Calculated properties

According to DFT (r2SCAN), Ba3As2S8 (P-3m1) (-0.75% equibiaxial strain in (0001)) has a direction-averaged hole mass mh (harmonic mean) of 0.746 m₀, a median of the optical transition energies of 6.503 eV, a strain energy Es of 0.896 meV per atom and a mean in-plane stress σ∥ (positive = tensile) of -0.625 GPa.
At the DFT (r2SCAN) level, ordered K0.5Rb2.5AgBr2 (C2/m) ([100] axis strained by -2.25%, remaining dimensions unchanged) (remark: doubtful) shows a direction-averaged hole mass mh (harmonic mean) of 1.516 m₀.
According to r²SCAN+rVV10, C6Cl4S6Ru2 (C2/m) (at 2 GPa) has a direction-averaged hole mass mh (harmonic mean) of 1.076 m₀.
At the TASK level, ordered RbMg0.5Hg0.5F3 (Fm-3m) (remark: doubtful) shows a direction-averaged hole mass mh (harmonic mean) of 4.303 m₀.
According to mBJ, rhombohedral perovskite LaCrO3 (-1.5% equibiaxial strain in (10-10)) (remark: doubtful) has a direction-averaged hole mass mh (harmonic mean) of 4.508 m₀.
According to DFT (r2SCAN), wurtzite AlN (P63mc) (+3% shear strain between [1-100] and [11-20]) (remark: doubtful: the result may have an error that comes from the set-up or the analysis) has a direction-averaged hole mass mh (harmonic mean) of 0.711 m₀.
At the MVS level, SnCl2F (I4/mmm) (at 6 GPa) shows a direction-averaged hole mass mh (harmonic mean) of 0.446 m₀.
According to DFT (r2SCAN), ordered Mg1.5Zn0.5SnO3 (P4mm) (at 6 GPa) has a direction-averaged hole mass mh (harmonic mean) of 1.648 m₀.
At the SCAN level, ordered In0.5Al0.5P (P-4m2) (at 2 GPa) shows a direction-averaged hole mass mh (harmonic mean) of 0.284 m₀.
According to r²SCAN+rVV10, Sc2Si4O11 (P-1) (remark: doubtful) has a direction-averaged hole mass mh (harmonic mean) of 5.438 m₀.
At the WC level, Rb2Ag2SnSe4 (C222) shows a direction-averaged hole mass mh (harmonic mean) of 0.465 m₀.
At the DFT-PBEsol level, ordered Mg0.4Cd0.6S0.8Se0.2 (I-4m2) shows a direction-averaged hole mass mh (harmonic mean) of 0.445 m₀, a modulus of rigidity (Hill average) of 17.08 GPa, a Hill-averaged Young's modulus of 46.65 GPa, an elastic modulus C11 of 87.28 GPa and an elastic modulus C12 of 35.73 GPa.
According to DFT (r2SCAN), SrZrSO6 (P312) (remark: doubtful) has a direction-averaged hole mass mh (harmonic mean) of 3.465 m₀.
According to r²SCAN+rVV10, C16H4F10N4 (P-1) (at 4 GPa) (remark: doubtful) has a direction-averaged hole mass mh (harmonic mean) of 2.009 m₀.
According to mBJ, K2HgSiTe4 (I-42m) (+1.5% uniaxial strain along [001], other dimensions held) has a direction-averaged hole mass mh (harmonic mean) of 0.970 m₀.
At the DFT (r2SCAN) level, ordered GeTe0.5S1.5 (C2) (ε_[010] = +0.5%, uniaxial) (remark: doubtful) shows a direction-averaged hole mass mh (harmonic mean) of 1.412 m₀.
At the DFT-PBEsol level, LaYO3 (P2/c) (remark: doubtful) shows a direction-averaged hole mass mh (harmonic mean) of 1.155 m₀.
According to mBJ, Ga2SnGeO7 (Cm) (remark: doubtful) has a direction-averaged hole mass mh (harmonic mean) of 3.528 m₀.
According to DFT-PBEsol, ScInTeS5 (P1) (on the lattice of InGaTeS5) has a direction-averaged hole mass mh (harmonic mean) of 1.700 m₀.
According to DFT (r2SCAN), ordered In0.5Ga0.25Al0.25P (R3m) ((0001) plane strained biaxially by +1.6%, remaining dimensions unchanged) has a direction-averaged hole mass mh (harmonic mean) of 0.234 m₀, a strain energy Es of 6.313 meV per atom and a mean in-plane stress σ∥ (positive = tensile) of 2.754 GPa.
At the optB88-vdW level, SnHf2SSe5 (Cm) shows a direction-averaged hole mass mh (harmonic mean) of 0.495 m₀.
At the DFT-PBEsol level, Cd6BeTe7 (R3m) shows a direction-averaged hole mass mh (harmonic mean) of 0.188 m₀.
At the hybrid DFT (HSE06) level, Sr2BiPO6 (Cmc21) (remark: doubtful) shows a direction-averaged hole mass mh (harmonic mean) of 5.085 m₀.
According to DFT (r2SCAN), Ba2MgBi2 (Cmc21) (ε_[010] = -2.4%, uniaxial) has a direction-averaged hole mass mh (harmonic mean) of 0.286 m₀, a strain energy Es of 2.658 meV per atom and an applied uniaxial stress (σ > 0 for tension) of -0.830 GPa.